First-principles data

amorphous InGaZnO4 of low density (5.53 g/cm³), O atom (bonded to 3 In and 1 Zn; 2.56 Å from the defect) at an O vacancy holding one H (charge +1; as H on metal; the missing O was bonded to 1 In and 2 Zn; nearest metals Zn at 1.5 Å, Zn at 1.6 Å, In at 2.5 Å, Ga at 2.9 Å and Zn at 3.4 Å); LAK on r²SCAN geometries (remark: such values missed their lab check; a learned potential made the glass; the sign means little, as η is near 1); ¹⁷O quadrupolar coupling constant C_Q 2.07 MHz
amorphous In-Ga-Zn oxide (In:Ga:Zn = 1:3:6), O atom (bonded to 1 In, 1 Ga and 1 Zn; to 1 In, 1 Ga and 2 Zn without the defect; 3.54 Å from the defect) at an O vacancy (charge 0; the missing O was bonded to 4 Zn; nearest metals Zn at 1.6 Å, Zn at 1.7 Å, Zn at 1.8 Å, Zn at 1.9 Å and Zn at 2.7 Å); HSE06 on r²SCAN geometries (remark: such values missed their lab check; a learned potential made the glass); ¹⁷O quadrupolar coupling constant C_Q 3.64 MHz
amorphous indium gallium zinc oxide with an atomic ratio of In:Ga:Zn = 3:2:1, O atom (bonded to 1 In, 1 Ga and 1 Zn; 2.91 Å from the defect) at an O vacancy (charge +2; the missing O was bonded to 2 In and 1 Zn; nearest metals In at 2.3 Å, In at 2.6 Å, Zn at 2.8 Å, Ga at 2.9 Å and Ga at 3.4 Å); r2SCAN meta-GGA (remark: such values missed their lab check; a learned potential made the glass); ¹⁷O quadrupolar coupling constant C_Q 4.85 MHz; asymmetry parameter η of the electric field gradient tensor 0.11
amorphous indium gallium zinc oxide with an atomic ratio of In:Ga:Zn = 1:1:2, O atom (of a hydroxyl; neighbours Ga at 1.87 Å (which has 4 O), Zn at 1.93 Å (4 O); H at 1.012 Å; 1.01 Å from the defect) at interstitial H (charge +1; as a hydroxyl; nearest metals Zn at 2.3 Å, Ga at 2.4 Å, Ga at 2.7 Å, Zn at 2.9 Å and Zn at 3.1 Å); LAK on r²SCAN geometries (remark: such values missed their lab check; a learned potential made the glass; includes a lasting rearrangement of the glass; the sign means little, as η is near 1); ¹⁷O quadrupolar coupling constant C_Q 4.71 MHz; asymmetry parameter η of the electric field gradient tensor 0.91
amorphous indium gallium zinc oxide with an atomic ratio of In:Ga:Zn = 2:2:1, O atom (bonded to 2 In and 1 Ga at 1.81 to 2.09 Å), defect-free, melt-quenched sample 6; r²SCAN with semicore states (remark: such values missed their lab check; a learned potential made the glass); ¹⁷O quadrupolar coupling constant C_Q 5.23 MHz
amorphous Ga2O3, O atom (of a hydroxyl; neighbours Ga at 1.90 Å (which has 4 O), Ga at 2.15 Å (5 O); H at 0.970 Å; 0.97 Å from the defect) at interstitial H (charge +1; as a hydroxyl; nearest metals Ga at 2.4 Å, Ga at 2.6 Å, Ga at 2.6 Å, Ga at 3.1 Å and Ga at 3.4 Å); r2SCAN meta-GGA (remark: such values missed their lab check; a learned potential made the glass; includes a lasting rearrangement of the glass; the sign means little, as η is near 1); ¹⁷O quadrupolar coupling constant C_Q -6.15 MHz; asymmetry parameter η of the electric field gradient tensor 0.90
amorphous indium gallium zinc oxide with an atomic ratio of In:Ga:Zn = 1:2:1, O atom (bonded to 1 In and 2 Ga at 1.82 to 2.24 Å), defect-free, melt-quenched sample 4; r2SCAN meta-GGA (remark: such values missed their lab check; a learned potential made the glass); ¹⁷O quadrupolar coupling constant C_Q 5.61 MHz; asymmetry parameter η of the electric field gradient tensor 0.55
amorphous indium gallium zinc oxide with an atomic ratio of In:Ga:Zn = 5:1:6, O atom (bonded to 3 In and 1 Zn; 2.58 Å from the defect) at an O vacancy holding one H (charge -1; as H on metal; the missing O was bonded to 3 In; nearest metals In at 1.9 Å, In at 2.2 Å, In at 2.4 Å, In at 2.5 Å and Ga at 3.6 Å); HSE06 on r²SCAN geometries (remark: such values missed their lab check; a learned potential made the glass; it may ionize in a larger cell; metals trap two of the electrons, and in HSE06 such forms are almost never as stable as charge +1; includes a lasting rearrangement of the glass); ¹⁷O quadrupolar coupling constant C_Q 2.36 MHz